First-principles data

At the DFT-PBEsol level, ZrCrAl6 (P4/mmm) shows a mass per unit volume of 4.031 g/cc, a mean nearest-neighbour distance of 2.726 angstrom, a unit-cell parameter a of 3.855 angstrom, a cell length c of 8.458 angstrom and a mean bond length between the Zr site and its 12 nearest neighbours of 2.883 angstrom.
At the MACE-MPA-0 (machine-learned potential) level, Ge2Sb2Te3S2 (Cm) shows a mean atomic volume of 30 Å³/atom.
According to PBEsol+SOC, NdPt2Zn3 (P6/mmm) has a maximum site-projected spin moment of 3.012 Bohr magnetons and a maximum absolute local orbital moment of 1.987 Bohr magnetons.
At the DFT-r2SCAN level, VTaMoIr (F-43m) shows a c44 of 107.4 GPa, a polycrystalline Poisson's ratio ν (Hill average) of 0.310, a longitudinal sound velocity v_l (polycrystalline) of 5.436 km s⁻¹, an isotropic aggregate V_S of 2.854 km s⁻¹ and a Debye temperature Θ_D from the average sound velocity of 384.1 K.
According to mBEEF, Al2PAs (R3m) (-2.4% biaxial strain in the (10-10) plane) has a mean atomic volume of 21 Å³/atom.
According to SevenNet-0 (machine-learned potential), Hf5Cr (Cmmm) (remark: doubtful: it relaxed to a cell whose proportions differ from the given one's by over 8%) has a lowest zone-center optical phonon frequency (negative if imaginary) of 28.45 1/cm.
According to MACE-MPA-0 (machine-learned potential), MgCo2Sn (P4/mmm) has a c44 of 80.96 GPa, a polycrystalline Poisson's ratio ν (Hill average) of 0.263, a longitudinal sound velocity v_l (polycrystalline) of 5.050 km s⁻¹, an isotropic aggregate V_S of 2.864 km s⁻¹ and a Debye temperature Θ_D from the average sound velocity of 391.6 K.
According to PET-OMat-S (machine-learned potential), Co3Zn2Sn (P-3m1) has a lowest zone-center optical phonon frequency (negative if imaginary) of 126.6 1/cm.
According to DFT-PBEsol, GaAlBi2 (Pmm2) (+3% biaxial strain in the (001) plane) has a mean atomic volume of 33 Å³/atom.
According to DFT-HSE06, paraelectric LiTaO3 has a unit-cell parameter a of 5.173 angstrom, a cell length c of 13.69 angstrom, a mass per unit volume of 7.410 g/cc, a mean nearest-neighbour distance of 1.968 angstrom, a d_min(O–first shell) of 1.966 angstrom and a maximum first-shell bond length around oxygen of 1.979 angstrom. In the lab, it shows a = 5.22, c = 13.763 Å (trigonal). In the lab, LiTaO3 (R3c) shows a density of 7.428 g/cm³ (stoichiometric composition).
According to DFT-r2SCAN, Zr3GeP (P-1) has a mass per unit volume of 6.212 g/cc, a mean nearest-neighbour distance of 2.570 angstrom, a unit-cell parameter a of 5.927 angstrom, a cell parameter along the b axis of 7.461 angstrom and a cell length c of 10.31 angstrom.
According to DFT-r2SCAN, CaZrN2 (R-3m) (remark: without LO-TO splitting) has a top zone-centre optical mode of 615 1/cm.
At the MACE-MPA-0 (machine-learned potential) level, YbI2 (Pnnm) shows a mean atomic volume of 41 Å³/atom.
According to DFT-r2SCAN, RaPb2P2 (P-3m1) has a calculated lowest direct bandgap of 0.812 eV.
According to PBEsol+DMFT, Y5Ti3N8 (R-3m) (C2/m order with 50% unlike pairs) has a highest long-lived on-site d-electron moment in the paramagnetic (PM) phase of 0.088 Bohr magnetons, a largest instantaneous d-electron local moment of 1.360 Bohr magnetons and a QP mass enhancement of 1.124.
At the DFT-PBEsol level, Pd2CuIn (P4/mmm) (-2% biaxial strain in the (110) plane) shows a density of electronic states g(E) within roughly 0.2 eV on either side of the Fermi level of 0.202 states/eV per atom, an average v_F of 6.586 10⁵ m/s, a strain energy of 9.919 meV atom⁻¹ and a mean in-plane stress σ_∥ (positive = tensile) of -5.262 GPa.
According to PET-MAD-S 1.6 (machine-learned potential), Tl2Te5 (C2/m) has a Voigt–Reuss–Hill shear modulus of 7.33 GPa, an isotropic Young's modulus in the Voigt–Reuss–Hill (VRH) scheme of 19.52 GPa, a polycrystalline Poisson's ratio ν (Hill average) of 0.331, a longitudinal sound velocity v_l (polycrystalline) of 2.053 km s⁻¹, an isotropic aggregate V_S of 1.031 km s⁻¹ and a Debye temperature Θ_D from the average sound velocity of 104.3 K.
According to HLE17, Ag4TeF2 (I4/mmm) has a hole conductivity effective mass (directional harmonic mean) of 1.318 m_0.
According to DFT-r2SCAN, RbCuC2 (P42/mmc) has a compression modulus of 31 GPa.
According to DFT-r2SCAN, Ca2HgO2I2 (C2/m) has a mean bond length between the I site and its 18 nearest neighbours of 3.780 angstrom.
According to DFT (LDA), Nb3As2 (P4/m) (remark: doubtful: it includes the strain energy of another functional's geometry) has an E_form of -0.6 eV per atom.
According to AM05, La5CSe4 (I4) has a density of electronic states g(E) within roughly 0.2 eV on either side of the Fermi level of 0.514 states/eV per atom.
At the SCAN level, ZrFeCoGa (F-43m) shows a calculated bandgap energy of 0.3 eV.
According to SevenNet-0+D3(BJ) (machine-learned potential), BaPbI (R-3m) has an E_form of -1.3 eV per atom.